Calculated properties

WNi12Zn3 (P4/mmm) | DFT-r2SCAN | formation enthalpy: -0.1 eV/atom
Si4CSnGe2 (Cm) | vdW-DF3-opt1 | formation enthalpy: 0.3 eV/atom
TiCrP8 (C2) | DFT-PBEsol | formation enthalpy: -0.4 eV/atom
BaIr2Sn2 (I4/mmm) | DFT-r2SCAN (remark: doubtful: it includes the strain energy of another functional's geometry) | formation enthalpy: -0.5 eV/atom
KCN6O2 (P-1) | DFT-PBEsol | formation enthalpy: -0.1 eV/atom
NaLi3Ti4Ir4Sn4 (P-43m) | DFT-PBEsol | formation enthalpy: -0.6 eV/atom
Cd3HgO4 (Pmn21) | MACE-MPA-0 (machine-learned potential) | formation enthalpy: -0.9 eV/atom
Be2Re (P63/mmc) | DFT-HSE06 (remark: doubtful: it includes the strain energy of another functional's geometry) | formation enthalpy: -0.4 eV/atom
Sr3CaRu2O9 (P21/c) | TM (remark: not the ground state; doubtful: it includes the strain energy of another functional's geometry) | formation enthalpy: -2.2 eV/atom
ZrSe2 (R-3m), freestanding sheet, thickness 1 layer | r2SCAN+D3(BJ) | formation enthalpy: -1.5 eV/atom
LaCo4B4 (P42/n) | r2SCAN+rVV10 | formation enthalpy: -0.4 eV/atom
Hf5TaFe4 (P4/mmm) | SOGGA (remark: doubtful: it includes the strain energy of another functional's geometry) | formation enthalpy: -0.2 eV/atom
Ba2P (Fd-3m) | MS-PBEl (remark: doubtful: it includes the strain energy of another functional's geometry) | formation enthalpy: -1.0 eV/atom
Sc3PdAl3Si2 (P-62m) | DFT-HSE06 (remark: doubtful: it includes the strain energy of another functional's geometry) | formation enthalpy: -0.9 eV/atom
Co3Si4 (C2/m) | SevenNet-0 (machine-learned potential) | formation enthalpy: -0.5 eV/atom
Hf3TaS2Se6 (P2/m) | r2SCAN+SOC (remark: doubtful: it includes the strain energy of another functional's geometry) | formation enthalpy: -1.4 eV/atom
La4Cs4SeS3Te4 (R3m) | SG4 | formation enthalpy: -1.6 eV/atom
Ir4Rh6NiPt3 (P1) | DFT-HSE06 | formation enthalpy: 0.0 eV/atom
PtPd2Ge4 (R-3m) | r2SCAN+SOC (remark: doubtful: it includes the strain energy of another functional's geometry) | formation enthalpy: -0.3 eV/atom
Sc5Sb3S (P63/mcm) | DFT-r2SCAN | formation enthalpy: -1.3 eV/atom
RbAg3Se2 (C2/m) | SCAN+rVV10 (remark: doubtful: it includes the strain energy of another functional's geometry) | formation enthalpy: -0.5 eV/atom
Cs4Na4Tl4BiSb3 (R3m) | PET-MAD-S 1.6 (machine-learned potential) | formation enthalpy: -0.4 eV/atom
RhTeBr (P3m1), freestanding sheet, thickness 1 layer | rVV10 | formation enthalpy: -0.4 eV/atom
CePdP (P63/mmc) | DFT-PBEsol | formation enthalpy: -1.2 eV/atom